First-principles data

crystal & space group & case & method & remark & result \\
\hline
bare Al(111) surface & - & Si atom (in SiH3; bonded to 3 H, and to Al of the surface) of the adsorbed product of the step SiH4 → SiH3* + H*, θ = 0.91 nm⁻² & r²SCAN ΔSCF on r²SCAN+rVV10 geometries & not checked against measurements; the product may have lower forms & XPS chemical shift of Si 2p3/2 vs. Si bonded to 4 H in SiH4(g) (adsorbate-free surface work function added) -3.83 eV; silicon 2p3/2 chemical shift (initial-state part, relative to silicon bonded to 4 H in SiH4 vapour, after adding the work function of the surface without adsorbates) -0.52 eV; final-state (FS) term of the Si 2p3/2 CLS (ref. Si bound to 4 H in SiH4 gas, adsorbate-free surface WF added) -3.31 eV \\
SiCl4 on Ni-terminated δ-Ni2Si(100) (b < a < c setting) with 13.4 Si nm⁻² preadsorbed & - & simulation cell of 1.05 nm² in the surface plane & RPBE//rev-vdW-DF2 & the same calculation in rev-vdW-DF2 missed its lab check on clean surfaces & E_ad (negative = bound) 0.26 eV \\
HfZrO4 & Pc & Sc on Hf's site next to Ta on Hf's site, polar orthorhombic phase, Hf and Zr in alternate (001) planes, charge +1, spin 1/2, about C1 symmetry, nucleus: Sc with 7 O at 2.11 to 2.42 Å, part of the defect, 2.16 Å from the atom with the most spin & DD-PBE0 on HSE06 geometries & not checked against measurements & e²qQ/h of ⁴⁵Sc -13.0 MHz \\
beta-Ga2O3 & C2/m & nitrogen incorporated on the oxygen sublattice neighboring sulfur incorporated on the oxygen sublattice, charge -1, on the O site with 4 Ga at 1.87 to 2.07 Å and the O site with 3 Ga at 1.84 to 1.94 Å, atom: S with 3 Ga at 2.16 to 2.31 Å, part of the defect & r2SCAN & - & net Bader charge on S in the ground state -1.00 e \\
HfO2 & Pca21 & Y on Hf's site next to a vacancy of O, charge +2, spin 1/2, on the O site with 3 Hf at a mean 2.10 Å, about C1 symmetry, nucleus: Hf with 7 O at 2.08 to 2.23 Å, 2.11 Å from the atom with the most spin & HSE06 & the electron may be partly the host's own; the isotropic part lacks core polarization & ¹⁷⁷Hf HFC principal value A_ii (lowest in magnitude) -15.8 MHz; ¹⁷⁷Hf principal hyperfine coupling constant (middle by magnitude) -15.8 MHz; ¹⁷⁷Hf A-tensor eigenvalue of largest magnitude -17.2 MHz \\
Pd_4 on ML 1T-HfS2 & - & no reaction with the surface & PBEsol & the same calculation in r2SCAN+rVV10 missed its lab check & heaped or upright minus flat-lying energy difference 1.64 eV \\
the reaction AlF* → Al* + F* on Al-terminated D023-ZrAl3(110) & - & - & harmonic transition-state theory on RPBE//rev-vdW-DF2 & - & 200 °C forward rate constant, log10(k/s⁻¹) 8.8; 300 °C forward rate constant, log10(k/s⁻¹) 9.4; 400 °C forward rate constant, log10(k/s⁻¹) 9.9; log10(k_rev/s⁻¹) at 300 °C, per site at unit coverages 8.5; log10 of the reaction probability per gas-surface collision at 300 °C 0.0 \\
gas-phase reaction of AlH(CH3)2 with HN(CH3)2 to form Al(N(CH3)2)(CH3)2 by proton transfer and H2 elimination & - & - & transition-state theory with Eckart tunneling on ωB97M-V//ωB97X-D3(BJ) & this method missed its lab check on rates & log10 k_HPL at 100 °C (k in cm³/molecule/s) -14.9; log10 k_HPL at 200 °C (k in cm³/molecule/s) -14.8; log10 k_HPL at 300 °C (k in cm³/molecule/s) -14.7; log10 k_HPL at 400 °C (k in cm³/molecule/s) -14.6 \\
CH3OH on Mo(110) with 8.9 preadsorbed Cl atoms per nm² & - & simulation cell of 1.12 nm² in the surface plane & r²SCAN+rVV10//rev-vdW-DF2 & the same calculation in rev-vdW-DF2 missed its lab check on clean surfaces; it binds differently on the clean surface & ΔE_ads relative to the clean surface (positive = weaker adsorption) 0.72 eV \\
reaction ScCp2Cl* → ScCp2* + Cl* on Al/Sc-terminated Al3Sc(111) precovered with 6.9 Cl per nm² & - & simulation cell of 2.03 nm² in the surface plane & harmonic transition-state theory on RPBE//rev-vdW-DF2 & an adsorbed state may be short-lived; the barrier may be too high, as the path starts above the reactants' lowest state; may be too fast, as any rise to the separated fragments isn't counted & 200 °C forward rate constant, log10(k/s⁻¹) -9.2; 300 °C forward rate constant, log10(k/s⁻¹) -5.6; 400 °C forward rate constant, log10(k/s⁻¹) -3.1 \\
freestanding (101)-oriented rutile SnO2 (P42/mnm) film 3 cation layers thick & - & bare surfaces & PBEsol on r²SCAN+rVV10 geometries & not checked against measurements & γ_surf (mean of both faces) 1.6 J/m2; E − E_bulk(rutile, P42/mnm) 888.6 meV per cation; unsigned vacuum potential jump ΔV_vac between opposite faces 0.00 eV \\
3C-SiC & - & silicon interstitial, overall spin moment 1 μB when the defect charge is +1, 0 μB when it is 0 & DD-r²SCAN & one charge is never the lowest (negative U); from an extrapolated curve; such barriers missed their lab check, and real ones can be far lower & classical hole-capture energy barrier from the crossing of the configuration-coordinate curves, initial charge 0 1.56 eV \\
Ru2Al3 & I4/mmm & bismuth diffusing by the vacancy mechanism, starting from an Bi_Ru–V_Ru pair, whose minimum-energy arrangement puts Bi on the Al sublattice & r2SCAN & - & Bader charge on Bi at the saddle point -0.74 e; local magnetic moment on Bi in the transition state 0 Bohr magnetons; transition-state relaxation volume 20.9 Å^3; d_min(Bi-Al) at the TS 2.79 Å; d_min(Bi-Ru) at the TS 2.95 Å \\
alpha-Al2O3 & R-3c & Hf on Al's site next to Zr on Al's site, charge +1, spin 1/2, about C3 symmetry, nucleus: Zr with 6 O at 2.02 to 2.18 Å, part of the defect and with the most spin & DD-PBE0 on HSE06 geometries & - & atomic spin population (Voronoi partitioning) 0.451 electrons \\
reactant complex of the gas-phase ligand exchange TiHCpCl2 + AlH3 → TiH2CpCl + AlH2Cl & - & singlet state & r²SCAN-D4//ωB97X-D3(BJ) & not checked against measurements & ΔH_298 with respect to the isolated reactants -123.5 kJ mol⁻¹ \\
Nb-doped InGaZnO4 (R3m, 6.25% of In sites, 7.7×10²⁰ cm⁻³) & - & Ga and Zn separated into different layers, periodic neutral dopants, undoped r2SCAN lattice parameters, site sym. 3m, w/o SOC & TASK on r²SCAN geometries & not checked against measurements; another form is close in energy, and other methods may prefer it; dopant states pin the Fermi level, so the carrier count is an estimate & ΔE_VBM (doped minus undoped, host cores aligned) 0.010 eV; spectral weight retained by the valence band edge 99 %; Nb character at the top of the valence band 0.0 %; exchange splitting of the valence band maximum (minority minus majority spin) 0.000 eV; host-core-aligned shift of the conduction band minimum (CBM) with doping 0.049 eV; fraction of spectral weight preserved at the conduction band edge 62 % \\